Computed values

La6Co2Ni (P-31m), (11-20) slab, 10.3 Å film | mBEEF | density of states within about 0.2 eV of the Fermi energy 0.957 states/eV per atom
thulium, (001)-oriented film, about 8 Å thick, with La for the outermost Tm | GGA-PBEsol (remark: doubtful) | density of states within about 0.2 eV of the Fermi energy 4.314 states/eV per atom | spin polarisation in the vicinity of the Fermi level -45.45 %
SrIr2In2 (I4/mmm), (1 0 0) slab, 6.7 Å film | DFT-LDA | density of states within about 0.2 eV of the Fermi energy 0.444 states/eV per atom
Ir2NiGe4, (001) film, about 11 Å thick (on the ordered crystal's own axes), with Pt for the outermost Ir | DFT-LDA | density of states within about 0.2 eV of the Fermi energy 0.422 states/eV per atom
BiTeS2O (P4/nmm), (1 0 1) slab, 11.3 Å film | HSE (remark: doubtful) | density of states within about 0.2 eV of the Fermi energy 0.193 states/eV per atom
U2CrN3 (Immm), (0 1 0) slab, 7.4 Å film | GGA-PBEsol (remark: doubtful) | density of states within about 0.2 eV of the Fermi energy 1.195 states/eV per atom | spin polarisation in the vicinity of the Fermi level 58.04 % | largest on-site spin moment 2.166 Bohr magnetons
L10 CoNi (P4/mmm), (110) surface, 10.3 Å film | TM | density of states within about 0.2 eV of the Fermi energy 0.964 states/eV per atom | spin polarisation in the vicinity of the Fermi level -69.75 % | largest on-site spin moment 1.999 Bohr magnetons
Ba2CoN2, (001)-oriented film, about 13 Å thick (on the ordered crystal's own axes) | GGA-PBEsol | density of states within about 0.2 eV of the Fermi energy 0.537 states/eV per atom | spin polarisation in the vicinity of the Fermi level 91.41 % | largest on-site spin moment 0.761 Bohr magnetons
Pd8Al (I4/mmm) | SG4 | density of states within about 0.2 eV of the Fermi energy 1.109 states/eV per atom
Ti2GaC MAX phase (P63/mmc) | r²SCAN | density of states within about 0.2 eV of the Fermi energy 0.331 states/eV per atom
LaY2RhPd2Sn3 (Amm2), (0 1 0) slab, 19.4 Å film | GGA-PBEsol | density of states within about 0.2 eV of the Fermi energy 0.524 states/eV per atom
Ti2NbAl3 (P-3m1), (11-20) slab, 4.5 Å film | DFT-LDA | density of states within about 0.2 eV of the Fermi energy 1.108 states/eV per atom
Rh2Pd7 (P-31m), (10-10) slab, 16.3 Å film | GGA-PBEsol | density of states within about 0.2 eV of the Fermi energy 2.058 states/eV per atom
Mg3Zr4, (101) film, about 9 Å thick ({771} on the underlying cubic axes) | r²SCAN | density of states within about 0.2 eV of the Fermi energy 1.039 states/eV per atom
WRu2Al (P4/mmm), (1 1 0) slab, 4.2 Å film | r²SCAN | density of states within about 0.2 eV of the Fermi energy 0.676 states/eV per atom
GdAgSi (P-62m), (10-10) slab, 12.1 Å film | GGA-PBEsol | density of states within about 0.2 eV of the Fermi energy 0.365 states/eV per atom | spin polarisation in the vicinity of the Fermi level 5.40 % | largest on-site spin moment 6.999 Bohr magnetons
SrRhGa (P4/nmm), (101) surface, 7.5 Å film | r²SCAN | density of states within about 0.2 eV of the Fermi energy 0.665 states/eV per atom
Mn2Rh3Si (Cmmm), (0 1 0) slab, 12.6 Å film | r²SCAN | density of states within about 0.2 eV of the Fermi energy 0.419 states/eV per atom | spin polarisation in the vicinity of the Fermi level 36.27 % | largest on-site spin moment 4.133 Bohr magnetons
Sc3As2S, (10-10) film, about 10 Å thick ({211} on the underlying cubic axes) | HSE | density of states within about 0.2 eV of the Fermi energy 0.565 states/eV per atom
NiFe (I41/amd), (1 0 1) slab, 12.5 Å film | rev-vdW-DF2 | density of states within about 0.2 eV of the Fermi energy 1.183 states/eV per atom | spin polarisation in the vicinity of the Fermi level -72.50 % | largest on-site spin moment 2.828 Bohr magnetons
InPd4Sb3, (010)-oriented film, about 11 Å thick (on the ordered crystal's own axes) | HSE (remark: doubtful: the cells may differ in a second way, such as a distortion that only some of them made, so their differences needn't come from the stated change) | density of states within about 0.2 eV of the Fermi energy 0.514 states/eV per atom
BaIr2B2 (I4/mmm) | HSEsol | density of states within about 0.2 eV of the Fermi energy 0.164 states/eV per atom
V9W (P21/m), (010) surface, 4.2 Å film | HSE | density of states within about 0.2 eV of the Fermi energy 1.074 states/eV per atom
Fe8N, (101)-oriented film, about 8 Å thick, with Co for the outermost Fe | optPBE-vdW | density of states within about 0.2 eV of the Fermi energy 1.008 states/eV per atom | spin polarisation in the vicinity of the Fermi level -27.80 % | largest on-site spin moment 2.813 Bohr magnetons
Nb4W3 (Cm) | HSE | density of states within about 0.2 eV of the Fermi energy 0.679 states/eV per atom
K2IrO4 (C2/m), (0 0 1) slab, 17.4 Å film | DFT-LDA | density of states within about 0.2 eV of the Fermi energy 0.687 states/eV per atom
Hf3ZrCN2 (R3m), (11-20) surface, 4.8 Å film | GGA-PBEsol | density of states within about 0.2 eV of the Fermi energy 0.635 states/eV per atom
Cu3Sn2Bi (P63/mmc), (10-10) slab, 10.9 Å film | r²SCAN+SOC (remark: doubtful) | density of states within about 0.2 eV of the Fermi energy 0.359 states/eV per atom
SrPdNiAl5 (Imm2), (0 1 0) slab, 10.8 Å film | r²SCAN+rVV10 | density of states within about 0.2 eV of the Fermi energy 0.498 states/eV per atom
ordered LaCuGe0.5Sn0.5 (P-6m2) | r²SCAN (remark: doubtful) | density of states within about 0.2 eV of the Fermi energy 0.374 states/eV per atom
TiVMo2N4 (P-6m2) | WC | density of states within about 0.2 eV of the Fermi energy 0.412 states/eV per atom
TiNbSi4 (C2/m), (1 1 0) slab, 10.2 Å film | HSEsol | density of states within about 0.2 eV of the Fermi energy 0.284 states/eV per atom